Calculated properties

When the La_Hf–v_O center in o-hafnium(IV) oxide (No. 29) (charge 0, spin 1/2, on the O site with 3 Hf at a mean 2.10 Å, about C1 symmetry, nucleus: O with 4 Hf at 2.04 to 2.25 Å, 5.47 Å from the atom with the most spin) is calculated with DD-PBE0 on HSE06 geometries (remark: the electron may be partly the host's own), the isotropic ¹⁷O hyperfine coupling a is -8.61 MHz, the axial ¹⁷O hyperfine coupling b (A∥ = a + 2b) is -1.49 MHz, the quadrupole coupling eQVzz/h of ¹⁷O is -1.05 MHz and the net spin on the atom (in its Voronoi cell) is 0.009 electrons. When the Mg_Al–Zn_Al center in alpha-aluminum(III) oxide (charge 0, spin 1, about C1 symmetry, nucleus: O with 3 Al at 1.87 to 2.00 Å and 1 Zn at 2.05 Å, 2.63 Å from the atom with the most spin) is calculated with HSE, the isotropic ¹⁷O hyperfine coupling a is -11.0 MHz, the axial ¹⁷O hyperfine coupling b (A∥ = a + 2b) is -14.2 MHz, the net spin on the atom (in its Voronoi cell) is 0.166 electrons, the net s spin on the atom (in its PAW sphere) is 0.004 electrons and the net p spin on the atom (in its PAW sphere) is 0.146 electrons. We ran HSE on the N_O–Sc_Zr center in monoclinic zirconium(IV) oxide (No. 14) (charge -1, spin 1/2, on the O site with 4 Zr at a mean 2.21 Å, about C1 symmetry, nucleus: O with 2 Zr at 2.05 to 2.13 Å and 1 Sc at 2.07 Å, 2.64 Å from the atom with the most spin) (remark: this charge is never the stable one) and found that its isotropic ¹⁷O hyperfine coupling a is -14.1 MHz, its axial ¹⁷O hyperfine coupling b (A∥ = a + 2b) is -7.11 MHz, its quadrupole coupling eQVzz/h of ¹⁷O is 0.93 MHz, its field-gradient asymmetry η is 0.74, its net spin on the atom (in its Voronoi cell) is 0.041 electrons and its net s spin on the atom (in its PAW sphere) is 0.002 electrons. We ran r²SCAN on HSE06 geometries on Al on Hf's site next to Ta on Hf's site in HfZrO4 (Pc) (polar orthorhombic phase, Hf and Zr in alternate (001) planes, charge -1, spin 1/2, about C1 symmetry, nucleus: O with 1 Al at 2.05 Å, 2 Zr at 2.15 to 2.31 Å and 1 Ta at 2.26 Å, 2.26 Å from the atom with the most spin) (remark: in a test radical the isotropic part was over 25% off the all-electron value) and found that its isotropic ¹⁷O hyperfine coupling a is -4.01 MHz and its axial ¹⁷O hyperfine coupling b (A∥ = a + 2b) is -3.95 MHz.